| Formula | Case | Method | Remark | Result |
|---|---|---|---|---|
| HF₂⁻-induced splitting of Ge(OH)₃-OGe(OH)₃ (GeO₂ model cluster) at its Ge–O bond under aqueous conditions | no additional explicit waters, 1 M etchant, associative pathway | ωB97M-V/C-PCM//B3LYP-D4 | this method missed its lab check; the change with temperature is unreliable; the vibrations don't confirm a saddle; with so few waters the barrier may be far off | log10 of the pseudo-first-order Eyring rate constant per bond in s⁻¹ at 80 °C and 1 mol/L etchant 7.8 |
| H₃PO₄-mediated splitting of the Zr–O bond in the Zr(OSiH₃)₂(OH)-OSiH₃ cluster model of zirconium silicate in aqueous media | explicit solvation by 3 further H2O, 1 mol dm⁻³ etchant, mechanism in which the metal first coordinates the new ligand | r2SCAN-D4/SMD//B3LYP-D4 | this method missed its lab check; the change with temperature is unreliable; the metal has fewer neighbors than in many solids, so may react far more easily than its film; the metal may hold too few waters; ωB97M-V's barriers on metals are below measured ones; forms with a further bridge, which can be much lower, were left out | log10 of the pseudo-first-order Eyring rate constant per bond in s⁻¹ at 80 °C and 1 mol/L etchant 4.7; log10 of the pseudo-first-order Eyring rate constant per bond in s⁻¹ at 160 °C and 1 mol/L etchant 6.3 |